At the HSE06 on r²SCAN geometries level, a Ga atom (neighbours O at 1.83, 1.83, 1.85 and 1.91 Å; nearest metal In at 3.00 Å; 2.47 Å from the defect) at interstitial H (charge +1; as a hydroxyl; nearest metals Ga at 2.3 Å, Zn at 2.5 Å, Ga at 2.5 Å, Ga at 2.5 Å and Zn at 2.8 Å) in amorphous In-Ga-Zn oxide (In:Ga:Zn = 1:4:1) (remark: such values missed their lab check; a learned potential made the glass) shows a ⁷¹Ga NMR quadrupolar coupling parameter C_Q of 27.4 MHz and an asymmetry parameter of the nuclear quadrupole interaction of 0.60. According to HSE06 on r²SCAN geometries, a Ga atom (bonded to 5 O at 1.87 to 2.06 Å) in non-crystalline In–Ga–Zn oxide with [In]:[Ga]:[Zn] = 1:3:6 (melt-quench model no. 4, without defects) (remark: such values missed their lab check; a learned potential made the glass) has a ⁷¹Ga NMR quadrupolar coupling parameter C_Q of 15.9 MHz. At the LAK on r²SCAN geometries level, a Ga atom (bonded to 4 O; 2.67 Å from the defect) at interstitial H (charge +1; as a hydroxyl; nearest metals Zn at 2.5 Å, In at 2.5 Å, In at 2.6 Å, Ga at 2.7 Å and In at 3.1 Å) in non-crystalline In–Ga–Zn oxide with [In]:[Ga]:[Zn] = 2:1:1 (remark: such values missed their lab check; a learned potential made the glass) shows a ⁷¹Ga NMR quadrupolar coupling parameter C_Q of 14.4 MHz. According to LAK on r²SCAN geometries, a Ga atom (bonded to 5 O; 3.03 Å from the defect) at interstitial H (charge +1; as a hydroxyl; nearest metals Ga at 2.5 Å, In at 2.7 Å, Zn at 2.7 Å, In at 2.9 Å and Ga at 2.9 Å) in non-crystalline In–Ga–Zn oxide with [In]:[Ga]:[Zn] = 1:2:1 (remark: such values missed their lab check; a learned potential made the glass) has a ⁷¹Ga NMR quadrupolar coupling parameter C_Q of 13.1 MHz. According to HSE06 on r²SCAN geometries, a Ga atom (bonded to 5 O; 2.57 Å from the defect) at interstitial H (charge +1; as a hydroxyl; nearest metals Ga at 2.2 Å, Ga at 2.3 Å, Ga at 2.6 Å, Ga at 2.9 Å and Ga at 2.9 Å) in Ga$_2$O$_3$ with an amorphous structure (remark: such values missed their lab check; a learned potential made the glass; includes a lasting rearrangement of the glass) has a ⁷¹Ga NMR quadrupolar coupling parameter C_Q of 14.8 MHz. According to DFT-r2SCAN, a Ga atom (bonded to 4 O; 3.85 Å from the defect) at an O vacancy (charge +2; the missing O was bonded to 2 In and 2 Zn; nearest metals In at 2.0 Å, Zn at 2.2 Å, Zn at 2.3 Å, Ga at 3.4 Å and Ga at 3.8 Å) in low-density a-InGaZnO$_4$ (ρ = 5.24 g/cm³) (remark: such values missed their lab check; a learned potential made the glass; includes a lasting rearrangement of the glass) has a ⁷¹Ga NMR quadrupolar coupling parameter C_Q of 22.6 MHz and an asymmetry parameter of the nuclear quadrupole interaction of 0.63. According to DFT-r2SCAN, a Ga atom (bonded to 4 O; 3.63 Å from the defect) at interstitial H (charge -1; as a hydroxyl; nearest metals Ga at 2.4 Å, Zn at 2.6 Å, In at 3.0 Å, Ga at 3.1 Å and Zn at 3.3 Å) in amorphous In-Ga-Zn oxide (In:Ga:Zn = 1:3:2) (remark: such values missed their lab check; a learned potential made the glass; metals trap two of the electrons, and in HSE06 such forms are almost never as stable as charge +1; includes a lasting rearrangement of the glass) has a ⁷¹Ga NMR quadrupolar coupling parameter C_Q of -19.0 MHz and an asymmetry parameter of the nuclear quadrupole interaction of 0.84. At the DFT-r2SCAN level, a Ga atom (with a share of the trapped electrons; neighbours O at 1.88, 1.89 and 1.92 Å; nearest metal Ga at 2.41 Å; 4.38 Å from the defect) at interstitial H (charge -1; as a hydroxyl; nearest metals Ga at 2.5 Å, Ga at 2.5 Å, Zn at 2.9 Å, Ga at 3.0 Å and Ga at 3.2 Å) in a-Ga-Zn-O (cation ratio Ga:Zn = 2:1) (remark: such values missed their lab check; a learned potential made the glass; metals trap two of the electrons, and in HSE06 such forms are almost never as stable as charge +1; includes a lasting rearrangement of the glass) shows a ⁷¹Ga NMR quadrupolar coupling parameter C_Q of -20.9 MHz and an asymmetry parameter of the nuclear quadrupole interaction of 0.27. At the DFT-r2SCAN level, a Ga atom (bonded to 4 O; to 5 O without the defect; 3.94 Å from the defect) at an O vacancy (charge +2; the missing O was bonded to 4 In; nearest metals In at 2.1 Å, In at 2.2 Å, In at 2.5 Å, In at 2.7 Å and Ga at 3.7 Å) in a-In-Ga-O (cation ratio In:Ga = 1:1) (remark: such values missed their lab check; a learned potential made the glass) shows a ⁷¹Ga NMR quadrupolar coupling parameter C_Q of -20.0 MHz and an asymmetry parameter of the nuclear quadrupole interaction of 0.58. According to LAK on r²SCAN geometries, a Ga atom (bonded to 4 O at 1.82 to 1.84 Å) in non-crystalline In–Ga–Zn oxide with [In]:[Ga]:[Zn] = 2:2:1 (melt-quench model no. 4, without defects) (remark: such values missed their lab check; a learned potential made the glass) has a ⁷¹Ga NMR quadrupolar coupling parameter C_Q of -15.3 MHz. At the HSE06 on r²SCAN geometries level, a Ga atom (bonded to 4 O at 1.84 to 1.88 Å) in non-crystalline In–Ga–Zn oxide with [In]:[Ga]:[Zn] = 2:3:1 (melt-quench model no. 2, without defects) (remark: such values missed their lab check; a learned potential made the glass) shows a ⁷¹Ga NMR quadrupolar coupling parameter C_Q of 13.6 MHz. According to LAK on r²SCAN geometries, a Ga atom (bonded to 4 O; 3.78 Å from the defect) at interstitial H (charge -1; as a hydroxyl; nearest metals Ga at 2.5 Å, In at 2.7 Å, In at 3.0 Å, In at 3.0 Å and In at 3.3 Å) in non-crystalline In–Ga–Zn oxide with [In]:[Ga]:[Zn] = 3:1:1 (remark: such values missed their lab check; a learned potential made the glass; it may ionize in a larger cell; metals trap two of the electrons, and in HSE06 such forms are almost never as stable as charge +1; includes a lasting rearrangement of the glass; the sign means little, as η is near 1) has a ⁷¹Ga NMR quadrupolar coupling parameter C_Q of -23.6 MHz. At the DFT-r2SCAN level, a Ga atom (bonded to 4 O; 2.92 Å from the defect) at interstitial H (charge -1; as H on metal; nearest metals In at 1.7 Å, Ga at 2.9 Å, In at 3.0 Å, In at 3.4 Å and In at 3.4 Å) in non-crystalline In–Ga–Zn oxide with [In]:[Ga]:[Zn] = 3:1:2 (remark: such values missed their lab check; a learned potential made the glass; usually not the lowest form at this charge; the sign means little, as η is near 1) shows a ⁷¹Ga NMR quadrupolar coupling parameter C_Q of -9.6 MHz and an asymmetry parameter of the nuclear quadrupole interaction of 0.90. At the LAK on r²SCAN geometries level, a Ga atom (neighbours O at 1.84, 1.86 and 1.87 Å; H at 1.57 Å; nearest metal Ga at 2.97 Å; 1.57 Å from the defect) at an O vacancy holding one H (charge -1; as H on metal; the missing O was bonded to 3 Ga; nearest metals Ga at 1.8 Å, Ga at 1.9 Å, Ga at 2.3 Å, Zn at 3.1 Å and Zn at 3.2 Å) in a-Ga-Zn-O (cation ratio Ga:Zn = 1:1) (remark: such values missed their lab check; a learned potential made the glass; metals trap two of the electrons, and in HSE06 such forms are almost never as stable as charge +1) shows a ⁷¹Ga NMR quadrupolar coupling parameter C_Q of -10.0 MHz and an asymmetry parameter of the nuclear quadrupole interaction of 0.86. At the HSE06 on r²SCAN geometries level, a Ga atom (bonded to 4 O; 3.35 Å from the defect) at an O vacancy holding two H (charge 0; as two H on metals; the missing O was bonded to 2 In and 2 Zn; nearest metals Zn at 1.8 Å, In at 2.2 Å, In at 2.4 Å, Zn at 3.0 Å and Ga at 3.4 Å) in amorphous In-Ga-Zn oxide (In:Ga:Zn = 1:1:2) (remark: such values missed their lab check; a learned potential made the glass) shows a ⁷¹Ga NMR quadrupolar coupling parameter C_Q of 16.8 MHz. According to LAK on r²SCAN geometries, a Ga atom (bonded to 4 O; 3.39 Å from the defect) at an O vacancy (charge +2; the missing O was bonded to 3 Ga; nearest metals Ga at 2.1 Å, Ga at 2.6 Å, Ga at 2.7 Å, Ga at 3.1 Å and Ga at 3.4 Å) in amorphous In-Ga oxide (In:Ga = 1:5) (remark: such values missed their lab check; a learned potential made the glass; includes a lasting rearrangement of the glass) has a ⁷¹Ga NMR quadrupolar coupling parameter C_Q of 15.5 MHz.